Crystal  Symmetry  Case  Method  Mean distance from Pb to its 12 nearest neighbours [Å]
YbPdPtPb  P4/mmm, #123  3/3 superlattice  r2SCAN  3.177